First-principles data

Crystal & Space group & System & Functional & Remark & ⟨v$_{F}$⟩ [10⁵ m/s] \\
\hline
Zr2TiAu & P4/mmm & +1.6% biaxial strain in the (100) plane & DFT (r2SCAN) & doubtful & 2.484 \\
NbAu & Pmma & - & DFT (PBEsol) & doubtful & 4.148 \\
orthorhombic InGaAs$_{2}$ & Pmm2, No. 25 & - & TASK & doubtful & 11.86 \\
SnAs3 & Pmm2 & - & HSEsol & doubtful & 9.188 \\